Compound & Space group & Functional & Remark & Highest long-lived on-site d-electron moment in the paramagnetic (PM) phase [μB] & max. instantaneous d moment [μB] \\
\hline
V2MnRu3 & P4/mmm & PBEsol+DMFT & not the ground state & 3.593 & 3.758 \\